DFT results

According to DFT (PBEsol), tin incorporated on the aluminum sublattice (Sn_Al) in AlLiS2 (space group R3m, No. 160) (1 out of 7) has a net spin magnetic moment per cell of 1 Bohr magnetons and a maximum atom-resolved spin moment of 0.223 Bohr magnetons.

At the DFT (PBE) level, carbon incorporated on the nitrogen sublattice (C_N) (next to 1 Hf and 3 Si) in Hf3Si3N8 (space group R-3m, No. 166) (1 out of 16) (remark: doubtful: the moment doesn't fit the electron count, so bands are partly filled on this k-mesh) shows a net spin magnetic moment per cell of 0.629 Bohr magnetons and a maximum atom-resolved spin moment of 0.220 Bohr magnetons.

According to DFT (PBEsol), lutetium incorporated on the zirconium sublattice (Lu_Zr) (8-fold site) in ordered Hf0.25Zr0.5Ti0.25O2 (space group I-4, No. 82) (25% Lu doping) (remark: doubtful: the moment doesn't fit the electron count, so bands are partly filled on this k-mesh) has a net spin magnetic moment per cell of 0.778 Bohr magnetons and a maximum atom-resolved spin moment of 0.073 Bohr magnetons.

At the DFT (PBEsol) level, Mn substituting for Cd in zinc-blende CdSe (space group F-43m) (12.5% Mn) shows a net spin magnetic moment per cell of 5 Bohr magnetons and a maximum atom-resolved spin moment of 4.222 Bohr magnetons.

At the DFT (PBEsol) level, a neutral nitrogen vacancy (V_N) (site 1 of 2) in β-Si3N4 (28-atom host supercell) shows a net spin magnetic moment per cell of 1 Bohr magnetons and a maximum atom-resolved spin moment of 0.049 Bohr magnetons.

According to DFT-LDA, phosphorus incorporated on the oxygen sublattice (P_O) in rutile SnO2 (1 out of 16) has a net spin magnetic moment per cell of 0.926 Bohr magnetons and a maximum atom-resolved spin moment of 0.840 Bohr magnetons.

According to DFT (r2SCAN), a neutral H interstitial in Si3Ge2Sn (space group P3m1) (24-atom cell) (remark: doubtful) has a net spin magnetic moment per cell of 0.326 Bohr magnetons and a maximum atom-resolved spin moment of 0.046 Bohr magnetons.

According to DFT (PBEsol), a neutral magnesium vacancy (V_Mg) (site 2 of 3) in Zn4Mg3S6Se (space group P1, No. 1) (28-atom host supercell) (remark: doubtful: the moment doesn't fit the electron count, so bands are partly filled on this k-mesh) has a net spin magnetic moment per cell of 0.763 Bohr magnetons and a maximum atom-resolved spin moment of 0.148 Bohr magnetons.